Calculated properties

[HSE06] P42/nmc HfO₂ containing 6.25% uncompensated V_O per O site, stress-free, Hf32O60 cell (remark: not checked against measurements; the tetragonal cell is distorted, and is tetragonal only on average): shortest edge of the pseudocubic cell = 5.055 Å, middle edge of the pseudocubic cell = 5.058 Å, longest edge of the pseudocubic cell = 5.171 Å
[r2SCAN+rVV10] monoclinic (P21/c) ZrO2 with Lu on 6.25% of the cation sites and Ta on 6.25% of the cation sites, stress-free, one quasi-random Zr28Lu2Ta2O64 cell (remark: not checked against measurements): shortest edge of the pseudocubic cell = 5.126 Å, middle edge of the pseudocubic cell = 5.231 Å, longest edge of the pseudocubic cell = 5.285 Å
[r²SCAN] Pca2₁ Hf₀.₅Zr₀.₅O₂ with 3.12% Ca on cation sites, compensated by vacancies on 1.56% of O sites, clamped to the polar phase's (111) plane at 0% biaxial strain, in its own lowest orientation, one quasi-random Zr16Hf15CaO63 cell (remark: not checked against measurements): shortest edge of the pseudocubic cell = 5.060 Å, middle edge of the pseudocubic cell = 5.098 Å, longest edge of the pseudocubic cell = 5.267 Å
[r²SCAN] Er-doped antipolar orthorhombic Pbca Hf₀.₅Zr₀.₅O₂ with 12.5% Er on the cation sites and 3.12% charge-compensating O vacancies on the O sites, stress-free, one quasi-random Hf14Zr14Er4O62 cell (remark: not checked against measurements): shortest edge of the pseudocubic cell = 5.072 Å, middle edge of the pseudocubic cell = 5.136 Å, longest edge of the pseudocubic cell = 5.266 Å
[LDA] Sn-substituted Pbca ZrO₂ (antipolar orthorhombic), Sn/(all cations) = 12.5%, stress-free, one quasi-random Zr28Sn4O64 cell (remark: not checked against measurements): shortest edge of the pseudocubic cell = 4.986 Å, middle edge of the pseudocubic cell = 5.030 Å, longest edge of the pseudocubic cell = 5.205 Å
[r2SCAN+rVV10] tetragonal (P42/nmc) HfO2 with Ti on 6.25% of the cation sites, clamped to the polar phase's (111) plane at 0% biaxial strain, in its own lowest orientation, one quasi-random Hf30Ti2O64 cell (remark: not checked against measurements): shortest edge of the pseudocubic cell = 5.048 Å, middle edge of the pseudocubic cell = 5.056 Å, longest edge of the pseudocubic cell = 5.198 Å
[r2SCAN+rVV10] tetragonal (P42/nmc) HfO2, clamped to the polar phase's (111) plane at -1% biaxial strain, in its own lowest orientation (remark: not checked against measurements): shortest edge of the pseudocubic cell = 5.033 Å, middle edge of the pseudocubic cell = 5.035 Å, longest edge of the pseudocubic cell = 5.178 Å
[HSE06] Dy-substituted m-phase HfO₂ (P21/c) with a Dy cation fraction of 6.25% and a compensating O-vacancy fraction of 1.56%, stress-free, one quasi-random Hf30Dy2O63 cell (remark: not checked against measurements): shortest edge of the pseudocubic cell = 5.162 Å, middle edge of the pseudocubic cell = 5.186 Å, longest edge of the pseudocubic cell = 5.326 Å
[PBEsol] Ca-doped antipolar orthorhombic Pbca HfO₂ with 3.12% Ca on the cation sites and 1.56% charge-compensating O vacancies on the O sites, clamped to the polar phase's (001) plane at -1% biaxial strain, in its own lowest orientation, one quasi-random Hf31CaO63 cell (remark: not checked against measurements): shortest edge of the pseudocubic cell = 4.971 Å, middle edge of the pseudocubic cell = 5.091 Å, longest edge of the pseudocubic cell = 5.180 Å
[r²SCAN] tetragonal (P42/nmc) HfO₂ doped with La on 6.25% of the cation sites, with compensating vacancies on 1.56% and uncompensated vacancies on 1.56% of the O sites, stress-free, one quasi-random Hf30La2O62 cell (remark: not checked against measurements; the tetragonal cell is distorted, and is tetragonal only on average): shortest edge of the pseudocubic cell = 5.124 Å, middle edge of the pseudocubic cell = 5.125 Å, longest edge of the pseudocubic cell = 5.168 Å
[PBEsol] monoclinic (P21/c) ZrO2 with Mg on 3.12% of the cation sites and compensating vacancies on 1.56% of the O sites, clamped to the polar phase's (111) plane at +3% biaxial strain, in its own lowest orientation, one quasi-random Zr31MgO63 cell (remark: not checked against measurements): shortest edge of the pseudocubic cell = 4.987 Å, middle edge of the pseudocubic cell = 5.153 Å, longest edge of the pseudocubic cell = 5.343 Å
[PBEsol] polar orthorhombic (Pca21) Hf₀.₅Zr₀.₅O₂ with Ti on 6.25% of the cation sites, clamped to the polar phase's (001) plane at +2% biaxial strain, in its own lowest orientation, one quasi-random Hf15Zr15Ti2O64 cell (remark: not checked against measurements): shortest edge of the pseudocubic cell = 4.963 Å, middle edge of the pseudocubic cell = 5.114 Å, longest edge of the pseudocubic cell = 5.338 Å
[r2SCAN+rVV10] charge-compensated Gd-doped tetragonal Hf₀.₅Zr₀.₅O₂ (P42/nmc) with Gd on 6.25% of cation sites and vacancies on 1.56% of O sites, clamped to the polar phase's (111) plane at +2% biaxial strain, in its own lowest orientation, one quasi-random Hf15Zr15Gd2O63 cell (remark: not checked against measurements; the tetragonal cell is distorted, and is tetragonal only on average): shortest edge of the pseudocubic cell = 5.121 Å, middle edge of the pseudocubic cell = 5.145 Å, longest edge of the pseudocubic cell = 5.227 Å
[PBEsol] Ba-doped antipolar orthorhombic Pbca HfO₂ with 3.12% Ba on the cation sites and 1.56% charge-compensating O vacancies on the O sites, clamped to the polar phase's (111) plane at +1% biaxial strain, in its own lowest orientation, one quasi-random Hf31BaO63 cell (remark: not checked against measurements): shortest edge of the pseudocubic cell = 5.035 Å, middle edge of the pseudocubic cell = 5.095 Å, longest edge of the pseudocubic cell = 5.267 Å
[PBEsol] charge-compensated Al-doped tetragonal Hf₀.₅Zr₀.₅O₂ (P42/nmc) with Al on 6.25% of cation sites and vacancies on 1.56% of O sites, clamped to the polar phase's (111) plane at 0% biaxial strain, in its own lowest orientation, one quasi-random Hf15Zr15Al2O63 cell (remark: not checked against measurements; the tetragonal cell is distorted, and is tetragonal only on average): shortest edge of the pseudocubic cell = 5.061 Å, middle edge of the pseudocubic cell = 5.068 Å, longest edge of the pseudocubic cell = 5.186 Å
[LDA] Nd-substituted m-phase HfO₂ (P21/c) with a Nd cation fraction of 12.5% and a compensating O-vacancy fraction of 3.12%, stress-free, one quasi-random Hf28Nd4O62 cell (remark: not checked against measurements): shortest edge of the pseudocubic cell = 5.118 Å, middle edge of the pseudocubic cell = 5.181 Å, longest edge of the pseudocubic cell = 5.261 Å